A surface Co atom (bonded to 9 Co, and to I of the adsorbate; level with the adsorbate-free surface's top heavy atom; one of 10 alike) beside reacted SiI4 (split into Si (on Co) and 4 × I (on Co)) on pristine Co(0001) (at a coverage of 1.19/nm²) was studied in PBEsol ΔSCF on r2SCAN+rVV10 geometries (remark: its lab check passed, but had no case like this; other products may be lower; about the mean of a spin-split line), where its binding energy offset of the cobalt 2p3/2 photoemission peak from the substrate's own peak equals -0.19 eV.
Within r2SCAN ΔSCF on r2SCAN+rVV10 geometries, a surface Co atom (bonded to 7 Si, and to Ti of the adsorbate; 0.5 Å below the adsorbate-free surface's top heavy atom) beside intact adsorbed TiBr4 on adsorbate-free (111) surface of CoSi2 with Si/Co/Si as its top three atomic layers (at a coverage of 0.91/nm²) (remark: its lab check passed, but had no case like this; partly dissociated, with a bond stretched by over 18%; at best metastable, as a reacted form is lower) is found to have a binding energy offset of the cobalt 2p3/2 photoemission peak from the substrate's own peak of 0.32 eV, an initial-state contribution to the substrate-referenced cobalt 2p3/2 binding-energy shift of 0.49 eV and a ΔBE_final(Co 2p3/2) vs. substrate peak of -0.17 eV.